C on Mg's site in MgO (Fm-3m) was studied in DD-RSH-CAM, where its nearest-neighbour distance dNN of C (neighbour: O), charge -2 equals 1.32 Å, its C dopant offset from the lattice site at q = -2 equals 1.59 Å, its nearest-neighbour distance dNN of C (neighbour: O), charge -3 equals 1.40 Å, its C dopant offset from the lattice site at q = -3 equals 1.99 Å, its nearest-neighbour distance dNN of C (neighbour: O), charge -4 equals 1.55 Å and its C dopant offset from the lattice site at q = -4 equals 1.99 Å. Within DFT-HSE06, a C-for-Mg substitution (CMg) in MgAl2O4 spinel (Fd-3m) is found to have a nearest-neighbour distance dNN of C (neighbour: O), charge -2 of 1.29 Å and a C dopant offset from the lattice site at q = -2 of 1.70 Å. Within DFT-r2SCAN, a C-for-Zr substitution (CZr) in HfZrO4 (Cmmm) is found to have a nearest-neighbour distance dNN of C (neighbour: O), charge +4 of 1.30 Å, a C dopant offset from the lattice site at q = +4 of 1.21 Å, a nearest-neighbour distance dNN of C (neighbour: O), charge +1 of 1.30 Å, a C dopant offset from the lattice site at q = +1 of 1.23 Å, a nearest-neighbour distance dNN of C (neighbour: O), charge -2 of 1.20 Å and a C dopant offset from the lattice site at q = -2 of 0.71 Å. Within DFT-r2SCAN, interstitial C (C_i) in C-type Y2O3 (remark: this charge state isn't settled) is found to have a nearest-neighbour distance dNN of C (neighbour: O), charge +4 of 1.28 Å, a nearest-neighbour distance dNN of C (neighbour: O), charge +3 of 1.36 Å, a nearest-neighbour distance dNN of C (neighbour: O), charge +1 of 1.42 Å and a nearest-neighbour distance dNN of C (neighbour: O), charge -2 of 1.49 Å. A C-for-Ti substitution (CTi) in rhombohedral BaTiO3 (R3m) was studied in DD-RSH-CAM, where its nearest-neighbour distance dNN of C (neighbour: O), charge -2 equals 1.33 Å and its C dopant offset from the lattice site at q = -2 equals 0.63 Å. Within DD-RSH-CAM, a C-for-Zr substitution (CZr) in monoclinic ZrO2 (remark: this charge state isn't settled) is found to have a nearest-neighbour distance dNN of C (neighbour: O), charge +4 of 1.26 Å, a C dopant offset from the lattice site at q = +4 of 1.30 Å, a nearest-neighbour distance dNN of C (neighbour: O), charge +1 of 1.26 Å, a C dopant offset from the lattice site at q = +1 of 1.36 Å, a nearest-neighbour distance dNN of C (neighbour: O), charge 0 of 1.26 Å and a C dopant offset from the lattice site at q = 0 of 1.34 Å. A C-for-Zn substitution (CZn) in B4 ZnO was studied in DD-RSH-CAM, where its nearest-neighbour distance dNN of C (neighbour: O), charge +2 equals 1.28 Å and its C dopant offset from the lattice site at q = +2 equals 0.64 Å.